crystal; space group; case; method; first-shell As bond distance (max.) [Å]; εzz (z normal to the (001) plane) [%]
TaNbAsP; Imm2; -3% biaxial strain in the (001) plane; DFT-PBE; 2.615; 3.189